We ran r²SCAN with hybrid band edges on a-Al0.8Sr0.2O1.4 in contact with 4H-SiC (remark: a learned potential made the glass; this method failed a lab check: barrier for electrons) and found that its electron tunneling barrier is 0.903 eV. We ran DFT-r2SCAN on Cu2GaBSe4 [I-4] and found that its net magnetization is 0.00 μB per atom. In the lab, ScN (Fm-3m) shows a density of 4.21 g/cm³ (B1) and a cohesive energy of 6.7 eV per atom (rock-salt). We ran DFT-r2SCAN on rock-salt scandium nitride [No. 225] and found that its density is 4.30 g/cc and its atomization energy per atom is 6.58 eV per atom. When LaRhO3(100) (Pnma) with a GaN(110) (F-43m) overlayer is calculated with r²SCAN+rVV10, the work of separation is 2.69 J m-2, the smallest cross-interface atomic separation is 1.82 angstrom and the interfacial dipole is 0.248 eV. We ran r²SCAN+rVV10 with HSE06 band edges on Cmcm NiB(010) on F-43m ZnTe(110) (remark: this method failed a lab check: a barrier's change between two metals on one substrate) and found that its n-type Schottky barrier is 1.45 eV and its p-type Schottky barrier is 0.580 eV. We ran r²SCAN+rVV10 on Pca21 Bi2MoO6(100) on P31c Si3N4(10-10) and found that its work of separation is 2.72 J m-2, its smallest cross-interface atomic separation is 1.62 angstrom and its interfacial dipole is -1.50 eV. We ran DFT-HSE06 on SrGeS3 [No. 14] and found that its HSE06 conduction-band complexity factor is 3.1, its HSE06 electron effective mass along the lightest direction is 0.44 m_0, its largest principal electron effective mass (HSE06) is 3.86 m_0, its smallest HSE06-calculated vertical energy difference between the electron band and the next band near the CB edge is 0.06 eV, its assured electron complexity factor (HSE06) is 3.1 and its assured DOS mass m_d* for electrons from HSE06 is 1.73 m_0. We ran r²SCAN+rVV10 with HSE06 band edges on IrSi(101) (Pnma) on a Ba3P14(011) (P2_1/c) substrate (remark: this method failed a lab check: a barrier's change between two metals on one substrate) and found that its n-type Schottky barrier is 1.26 eV and its p-type Schottky barrier is 1.18 eV. When NiSi2(111) (Fm-3m) on a MgSiAs2(110) (I-42d) substrate is calculated with r²SCAN+rVV10 with HSE06 band edges (remark: this method failed a lab check: a barrier's change between two metals on one substrate), the n-type Schottky barrier is 0.564 eV and the p-type Schottky barrier is 1.19 eV. We ran r²SCAN+rVV10 with HSE06 band edges on Au(111) (Fm-3m) on an Ag2SiO3(010) (P2_12_12_1) substrate (remark: this method failed a lab check: a barrier's change between two metals on one substrate) and found that its n-type Schottky barrier is 0.478 eV and its p-type Schottky barrier is 1.54 eV. When Ga3La4Ge [No. 25] is calculated with DFT-r2SCAN, the formation energy per atom is -0.78 eV per atom. When BaSe3(001) (P-42_1m) with a Nb(100) (Im-3m) overlayer is calculated with r²SCAN+rVV10, the smallest cross-interface atomic separation is 2.58 angstrom and the interfacial dipole is -2.27 eV.